[r2SCAN+rVV10] W₆PCl₁₇ in Imm2, neutral chlorine vacancy (site 3 of 8), cell size N_atoms = 24: mean radial displacement of the defect's first coordination shell (positive outward) = 0.143 angstrom, largest atomic shift in the host crystal = 0.155 angstrom
[r2SCAN] BeCdHgTe3 in Cm, neutral Be vacancy, 36-atom cell: mean radial displacement of the defect's first coordination shell (positive outward) = -0.029 angstrom, largest atomic shift in the host crystal = 0.204 angstrom
[r2SCAN] Ga2AlSb3 in Cm, neutral Sb vacancy (next to 2 Al and 2 Ga), 36-atom cell: mean radial displacement of the defect's first coordination shell (positive outward) = -0.291 angstrom, largest atomic shift in the host crystal = 0.675 angstrom
[r2SCAN] lanthanum rhodium gallium silicide La₂Rh₃GaSi₄ in P4̄m2, neutral rhodium vacancy (4-fold site), cell size N_atoms = 30: mean radial displacement of the defect's first coordination shell (positive outward) = 0.196 angstrom, largest atomic shift in the host crystal = 0.246 angstrom
[r2SCAN] Zn4SeTe3 in P-43m, neutral Te-on-Se antisite, 32-atom cell: mean radial displacement of the defect's first coordination shell (positive outward) = 0.140 angstrom, largest atomic shift in the host crystal = 0.140 angstrom
[r2SCAN] Ga₂B₅P₆Sb in R3m, neutral phosphorus vacancy (site 1 of 6), cell size N_atoms = 42 (remark: doubtful: a label or description may not fit the structure that was computed): mean radial displacement of the defect's first coordination shell (positive outward) = -0.541 angstrom
[r2SCAN] ordered Ga₀.₆₂₅Al₀.₃₇₅P in Pm, neutral aluminum vacancy (site 1 of 3), cell size N_atoms = 32: mean radial displacement of the defect's first coordination shell (positive outward) = 0.015 angstrom, largest atomic shift in the host crystal = 0.055 angstrom
[r2SCAN] calcium magnesium manganese selenide CaMg₂MnSe₄ in Fmmm, neutral calcium vacancy, cell size N_atoms = 32: mean radial displacement of the defect's first coordination shell (positive outward) = -0.014 angstrom, largest atomic shift in the host crystal = 0.400 angstrom
[r2SCAN] Y₃PdAl₅ intermetallic in P31m, neutral yttrium-on-aluminum antisite defect (9-fold site), cell size N_atoms = 27: mean radial displacement of the defect's first coordination shell (positive outward) = 0.113 angstrom, largest atomic shift in the host crystal = 0.153 angstrom
[r2SCAN] ScV₂Ga₄ intermetallic in I4/mmm, neutral vanadium-on-scandium antisite defect, cell size N_atoms = 28: mean radial displacement of the defect's first coordination shell (positive outward) = -0.070 angstrom, largest atomic shift in the host crystal = 0.070 angstrom
[r2SCAN] lanthanum copper platinum germanide La₂Cu₃PtGe₄ in P4̄m2, neutral germanium-on-copper antisite defect (4-fold site), cell size N_atoms = 30: mean radial displacement of the defect's first coordination shell (positive outward) = 0.102 angstrom, largest atomic shift in the host crystal = 0.109 angstrom
[HSE06] Cd₂MgS₂Se in Cm, neutral sulfur vacancy (site 4 of 4), cell size N_atoms = 36: mean radial displacement of the defect's first coordination shell (positive outward) = -0.153 angstrom, largest atomic shift in the host crystal = 0.649 angstrom
[r2SCAN] magnesium scandium gallium oxide Mg₂Sc₃GaO₈ in Cm, neutral magnesium vacancy (site 2 of 2), cell size N_atoms = 28: mean radial displacement of the defect's first coordination shell (positive outward) = 0.215 angstrom, largest atomic shift in the host crystal = 0.369 angstrom
[r2SCAN] SnAg₂SiTe₄ in Fmm2, neutral tin vacancy, cell size N_atoms = 32: mean radial displacement of the defect's first coordination shell (positive outward) = -0.136 angstrom, largest atomic shift in the host crystal = 0.241 angstrom
[r2SCAN] PtPd2Cu9 in P4/mmm, neutral Cu vacancy (site 3 of 4), 48-atom cell: mean radial displacement of the defect's first coordination shell (positive outward) = -0.017 angstrom, largest atomic shift in the host crystal = 0.057 angstrom
[r2SCAN+D3(BJ)] Hf3ZrS2Se6 in Cm, neutral Se vacancy (site 2 of 4), 36-atom cell: mean radial displacement of the defect's first coordination shell (positive outward) = 0.360 angstrom, largest atomic shift in the host crystal = 0.375 angstrom
[r2SCAN] strontium magnesium titanium oxide SrMg₂Ti₂O₇ in Imm2, neutral oxygen vacancy (next to 2 Ti), cell size N_atoms = 24: mean radial displacement of the defect's first coordination shell (positive outward) = -0.025 angstrom, largest atomic shift in the host crystal = 0.099 angstrom
[r2SCAN] RuAgO3 in Pmmm, neutral O vacancy (4-fold site), 30-atom cell: mean radial displacement of the defect's first coordination shell (positive outward) = -0.059 angstrom, largest atomic shift in the host crystal = 0.177 angstrom
[HSE06] indium gallium aluminum nitride InGa₂Al₂N₅ in Imm2, neutral gallium vacancy, cell size N_atoms = 30: mean radial displacement of the defect's first coordination shell (positive outward) = 0.206 angstrom, largest atomic shift in the host crystal = 0.249 angstrom
[r2SCAN] ordered Mg₃In₀.₅Al₀.₅ in P4/mmm, neutral magnesium vacancy (next to 4 Al and 8 Mg), cell size N_atoms = 32: mean radial displacement of the defect's first coordination shell (positive outward) = -0.043 angstrom, largest atomic shift in the host crystal = 0.119 angstrom
[r2SCAN] V₂W intermetallic in Fd3̄m, neutral vanadium-on-tungsten antisite defect, cell size N_atoms = 24: mean radial displacement of the defect's first coordination shell (positive outward) = -0.009 angstrom, largest atomic shift in the host crystal = 0.011 angstrom
[r2SCAN] GaAl4BP6 in P1, neutral P vacancy (site 4 of 6), 24-atom cell: mean radial displacement of the defect's first coordination shell (positive outward) = -0.216 angstrom, largest atomic shift in the host crystal = 0.308 angstrom
[HSE06+D3] H₄NI in P4/nmm, neutral iodine vacancy, cell size N_atoms = 48: mean radial displacement of the defect's first coordination shell (positive outward) = -0.090 angstrom, largest atomic shift in the host crystal = 0.145 angstrom
[r2SCAN] Ti₅Pt₃ intermetallic in P6₃/mcm, neutral platinum-on-titanium antisite defect (15-fold site), cell size N_atoms = 32: mean radial displacement of the defect's first coordination shell (positive outward) = -0.001 angstrom, largest atomic shift in the host crystal = 0.098 angstrom